DFT results

When the reaction C2H2* → 2 CH* on Ir(111) precovered with 7.8 CH per nm² (surface cell area 1.03 nm²) is calculated with rev-vdW-DF2 (remark: this method missed its lab check on clean surfaces' barriers; the barrier may be too high, as the path starts above the reactants' lowest state), the Ea from the adsorbed reactant is 1.20 eV and the reverse reaction barrier with respect to separately adsorbed products is 1.32 eV.
When the gas-phase dissociative ionization e⁻ + GaMe2(NH2) → GaMe2⁺ + NH2 + 2 e⁻ is calculated with CCSD(T)//ωB97X-D3(BJ) (remark: not checked against measurements), the thermochemical onset at 0 K is 10.02 eV.
When an O atom (bonded to 2 In and 2 Ga; 3.11 Å from the defect) at an O vacancy holding two H (charge +2; as one H on metal and a hydroxyl; the missing O was bonded to 1 In and 2 Ga; nearest metals In at 2.0 Å, Ga at 2.2 Å, Ga at 2.2 Å, Ga at 3.2 Å and In at 3.3 Å) in amorphous indium gallium oxide with an atomic In:Ga ratio of 1:1 is calculated with LAK on r2SCAN geometries (remark: such values missed their lab check; a learned potential made the glass; the structure isn't a minimum in HSE06), the ¹⁷O quadrupolar coupling constant C_Q is 3.73 MHz.
When an O atom (bonded to 2 In, 1 Ga and 1 Zn; 3.23 Å from the defect) at interstitial H (charge -1; as a hydroxyl; nearest metals In at 2.5 Å, In at 2.7 Å, Ga at 2.8 Å, In at 2.8 Å and In at 2.9 Å) in amorphous phase of In-Ga-Zn-O with 2:2:1 cation stoichiometry is calculated with DFT (r2SCAN) (remark: not checked against measurements; a learned potential made the glass; metals trap two of the electrons, and in HSE06 such forms are almost never as stable as charge +1; without the cell's charged background, about 0.2 eV higher per unit of positive charge; with the core hole its sign may differ), the O 1s binding energy shift without final-state effects, relative to the O average in the defect-free film is 1.10 eV and the initial-state contribution to the O 1s binding energy shift, referenced to the same atom with no defect present is 0.28 eV.
When the reaction SiHCl2* → SiCl2* + H* (decomposition of an adsorbed fragment; the group's H moves to a surface Si atom that is three or more bonds from its site, and its Si atom bonds to a surface Si atom that is two bonds from its site) at the two atoms of one dimer (Si-SiHCl2 and Si-H) on otherwise unpassivated Si(001)-(2×1) (2.36 nm² surface cell) is calculated with rev-vdW-DF2//r2SCAN+rVV10 (remark: not checked against measurements), the reaction energy is -0.85 eV.
When an O atom (bonded to 1 In, 1 Ga and 2 Zn at 1.88 to 2.28 Å) in amorphous phase of In-Ga-Zn-O with 2:3:1 cation stoichiometry (defect-free, melt-quenched sample 1) is calculated with LAK on r2SCAN geometries (remark: such values missed their lab check; a learned potential made the glass), the ¹⁷O quadrupolar coupling constant C_Q is 4.08 MHz.
When an O atom (bonded to 1 In, 1 Ga and 1 Zn; 3.53 Å from the defect) at an O vacancy holding one H (charge -1; as H on metal; the missing O was bonded to 1 In and 3 Zn; nearest metals In at 1.4 Å, Zn at 2.2 Å, Zn at 2.4 Å, Zn at 3.0 Å and In at 3.2 Å) in InGaZnO4 in the amorphous phase is calculated with LAK on r2SCAN geometries (remark: such values missed their lab check; a learned potential made the glass; metals trap two of the electrons, and in HSE06 such forms are almost never as stable as charge +1; includes a lasting rearrangement of the glass), the ¹⁷O quadrupolar coupling constant C_Q is 3.71 MHz.
When the reaction CH2C* → CH2* + C* on Si-terminated NiSi2(111) is calculated with RPBE//rev-vdW-DF2 (remark: not checked against measurements), the reaction energy with each species adsorbed separately is 1.42 eV.
We ran r2SCAN + T-matrix and Boltzmann transport on Gd on Ga's site in zinc-blende GaAs in F-43m (neutral, 1e20 defects/cm³) (remark: this method missed its lab check) and found that its phononic thermal conductivity kph at 200 K is 26.0 W/(m·K), its phononic thermal conductivity kph at 400 K is 15.5 W/(m·K) and its phononic thermal conductivity kph at 600 K is 11.1 W/(m·K).
When SiH4 adsorbed on Si-terminated ZrSi2(021) (axes c < a < b) is calculated with RPBE//rev-vdW-DF2 (remark: the same calculation in rev-vdW-DF2 missed its lab check), the adsorption energy E_ads (negative = bound) is 0.14 eV.
When one triplet O2 molecule in Si4O5N2 glass (at one cell's bottleneck, in a ring of 7 Si, 2 N and 5 O atoms, centred 2.02 Å from the nearest atom of the undisturbed glass, closest contact O to N 2.32 Å) is calculated with r2SCAN+rVV10 (remark: a learned potential made the glass; the search can miss sites where the gas takes an electron or reacts), the jump length across the barrier is 6.9 Å, the largest net host-atom displacement for the hop across the barrier is 0.1 Å, the ETS − E(shallower site) for that single hop at coarser settings is 1.83 eV and the single-hop migration barrier from the deeper site (coarser settings) is 2.29 eV.
We ran r2SCAN+rVV10 on the reaction O-H* + Hf(NMe2)4 → O-Hf(NMe2)3* + HNMe2 (Hf(NMe2)4 = tetrakis(dimethylamido)hafnium) at a full inhibitor layer of (dimethylamino)trimethylsilane (bound by SiMe3(NMe2) + H* → SiC3H9* + C2H7N; 2.0 per nm²), less one molecule per cell, on β-Si3N4(0001) with 6.0 OH and 6.0 NH per nm² (1.50 nm² cell) (remark: not checked against measurements; the slab has a lower form) and found that its reaction energy with the products still adsorbed, referenced to the separated reactants is -2.46 eV and its ΔEr for non-interacting reactants going to non-interacting products is -1.92 eV.